Simulation summary

According to PBEsol, an adsorbed Cr monomer on ML 1T-ZrS2 (remark: the same calculation in r2SCAN+rVV10 missed its lab check on metal adatoms; a closer site of lower spin may have been missed) has an Ead, free-atom reference (negative for exothermic adsorption) of -3.553 eV.
According to RPBE, isolated Au(ads) on biaxially strained Ta(110) (ε = −3%, compressive) (remark: the same calculation in r2SCAN+rVV10 missed its lab check on metal adatoms) has an Ead, free-atom reference (negative for exothermic adsorption) of -3.707 eV.
At the RPBE level, an iron adatom on iridium (100) (remark: the same calculation in r2SCAN+rVV10 missed its lab check on metal adatoms) shows an Ead, free-atom reference (negative for exothermic adsorption) of -4.643 eV.
At the r2SCAN+rVV10 level, a single Ir adatom on Mg(0001) (remark: this method missed its lab check on metal adatoms; the adatom is metastable, as it's lower once it enters or rearranges the surface) shows an Ead, free-atom reference (negative for exothermic adsorption) of -5.227 eV.
According to RPBE, isolated Ti(ads) on biaxially strained Ru(0001) (ε = −3%, compressive) (remark: the same calculation in r2SCAN+rVV10 missed its lab check on metal adatoms) has an Ead, free-atom reference (negative for exothermic adsorption) of -5.467 eV.
According to PBEsol, an isolated Al adatom on single-layer MoTe2 (remark: the same calculation in r2SCAN+rVV10 missed its lab check on metal adatoms) has an Ead, free-atom reference (negative for exothermic adsorption) of -1.564 eV.
According to PBEsol, isolated Al(ads) on biaxially strained Cu(110) (ε = −1.5%, compressive) (remark: the same calculation in r2SCAN+rVV10 missed its lab check on metal adatoms) has an Ead, free-atom reference (negative for exothermic adsorption) of -4.166 eV.
According to r2SCAN+rVV10, one Ag adatom on strained Al(111) (εxx = εyy = +1.5%) (remark: this method missed its lab check on metal adatoms) has an Ead, free-atom reference (negative for exothermic adsorption) of -2.440 eV.
According to r2SCAN+rVV10, a single H adatom on Au(100) (remark: not checked against measurements) has an Ead, free-atom reference (negative for exothermic adsorption) of -2.316 eV.
At the HSE06+D3(BJ)//r2SCAN+rVV10 level, a single P adatom on monolayer WS2 (remark: not checked against measurements) shows an Ead, free-atom reference (negative for exothermic adsorption) of -0.686 eV.
According to RPBE, a single Bi atom adsorbed on the distorted bare (100) surface of cubic TaN (remark: the same calculation in r2SCAN+rVV10 missed its lab check on metal adatoms; a soft, vacancy-free slab, unlike the real crystal) has an Ead, free-atom reference (negative for exothermic adsorption) of -2.110 eV.
At the PBEsol level, an indium adatom on palladium (111) (remark: the same calculation in r2SCAN+rVV10 missed its lab check on metal adatoms) shows an Ead, free-atom reference (negative for exothermic adsorption) of -4.086 eV.
According to PBEsol, an isolated Al atom on a graphene sheet under 3% in-plane biaxial tensile strain (remark: the same calculation in r2SCAN+rVV10 missed its lab check on metal adatoms) has an Ead, free-atom reference (negative for exothermic adsorption) of -1.509 eV.
At the rev-vdW-DF2 level, a C adatom on bare GaAs(110) (remark: not checked against measurements; the adatom is metastable, as it's lower once it enters or rearranges the surface) shows an Ead, free-atom reference (negative for exothermic adsorption) of -4.174 eV.
According to RPBE, one Al adatom on strained Mo(110) (εxx = εyy = +3%) (remark: the same calculation in r2SCAN+rVV10 missed its lab check on metal adatoms) has an Ead, free-atom reference (negative for exothermic adsorption) of -3.620 eV.
According to rev-vdW-DF2, a single O adatom on bare InAs(110) (remark: not checked against measurements) has an Ead, free-atom reference (negative for exothermic adsorption) of -4.403 eV.
At the PBEsol level, a single Bi adatom on bare GaN(10-10) (remark: the same calculation in r2SCAN+rVV10 missed its lab check on metal adatoms) shows an Ead, free-atom reference (negative for exothermic adsorption) of -2.208 eV.
According to r2SCAN+rVV10, a single Fe adatom on W(211) (remark: this method missed its lab check on metal adatoms; the program warned about an electronic state; the slab's magnetism may be an artefact) has an Ead, free-atom reference (negative for exothermic adsorption) of -4.909 eV.
At the RPBE level, an osmium adatom on platinum (100) (remark: the same calculation in r2SCAN+rVV10 missed its lab check on metal adatoms; the adatom is metastable, as it's lower once it enters or rearranges the surface) shows an Ead, free-atom reference (negative for exothermic adsorption) of -5.775 eV.
At the rev-vdW-DF2 level, a lone Pt atom adsorbed on H-covered Ge(100)-2×1 (two H per dimer, one on each Ge atom) (remark: the same calculation in r2SCAN+rVV10 missed its lab check on metal adatoms; a lower site was missed; a lower site may have been missed; the adatom is metastable, as it's lower once it enters or rearranges the surface; it has partly or wholly broken a bond of the surface) shows an Ead, free-atom reference (negative for exothermic adsorption) of -4.519 eV.
At the r2SCAN+rVV10 level, a F adatom on bare InP(110) (remark: not checked against measurements) shows an Ead, free-atom reference (negative for exothermic adsorption) of -3.367 eV.
At the rev-vdW-DF2 level, one Au adatom on hydroxyl-covered α-Al2O3(0001) with a bridging OH coverage of 15.3 per nm² (remark: the same calculation in r2SCAN+rVV10 missed its lab check on metal adatoms) shows an Ead, free-atom reference (negative for exothermic adsorption) of -0.817 eV and an adsorption energy from the free atom, in one structure with a surface group's bond to H opened of -0.100 eV.
At the r2SCAN+rVV10 level, an isolated Re adatom on Cl-passivated Si(111) with one Cl per top-layer Si atom (remark: this method missed its lab check on metal adatoms) shows an Ead, free-atom reference (negative for exothermic adsorption) of -3.847 eV.
At the rev-vdW-DF2 level, an adsorbed Pb monomer on ML 1T-SnS2 (remark: the same calculation in r2SCAN+rVV10 missed its lab check on metal adatoms) shows an Ead, free-atom reference (negative for exothermic adsorption) of -2.785 eV.
According to PBEsol, a Ge adatom on bare MgO(100) (remark: not checked against measurements) has an Ead, free-atom reference (negative for exothermic adsorption) of -1.725 eV.
According to r2SCAN+rVV10, a Si adatom on bare TaC(100) (remark: not checked against measurements) has an Ead, free-atom reference (negative for exothermic adsorption) of -4.729 eV.
According to RPBE, a Ge adatom on bare RuAl(110) (remark: not checked against measurements) has an Ead, free-atom reference (negative for exothermic adsorption) of -4.439 eV.
According to RPBE, a single Zn adatom on Fe(100) (remark: the same calculation in r2SCAN+rVV10 missed its lab check on metal adatoms) has an Ead, free-atom reference (negative for exothermic adsorption) of -0.876 eV.
According to rev-vdW-DF2, a lone iridium adatom on otherwise adsorbate-free β-Mo2N(001) (remark: the same calculation in r2SCAN+rVV10 missed its lab check on metal adatoms; the adatom is metastable, as it's lower once it enters or rearranges the surface) has an Ead, free-atom reference (negative for exothermic adsorption) of -6.768 eV.
According to RPBE, a tin adatom on rhodium (100) (remark: the same calculation in r2SCAN+rVV10 missed its lab check on metal adatoms) has an Ead, free-atom reference (negative for exothermic adsorption) of -4.583 eV.
At the PBEsol level, an adsorbed C monomer on ML 1T-HfS2 (remark: not checked against measurements; the adatom is metastable, as it's lower once it enters or rearranges the surface) shows an Ead, free-atom reference (negative for exothermic adsorption) of -4.238 eV.
At the r2SCAN+rVV10 level, a lead adatom on niobium (110) (remark: this method missed its lab check on metal adatoms) shows an Ead, free-atom reference (negative for exothermic adsorption) of -3.825 eV.